- clean Co(0001) surface, surface Co atom (bonded to 9 Co, and to Cl and Mo of the adsorbate; 0.1 Å above the adsorbate-free surface's top heavy atom) beside reacted MoO2Cl2 (split into ClMoO2 (on Co) and Cl (on Co)), coverage 1.19 × 10¹⁴ cm⁻²: r²SCAN+rVV10 (remark: other products may be lower) length of the shortest cobalt–cobalt bond 2.44 Å, max. Co-Co bond distance 2.50 Å, substrate–adsorbate bond distance d(Co–Cl) 2.50 Å, substrate–adsorbate bond distance d(Co–Mo) 3.05 Å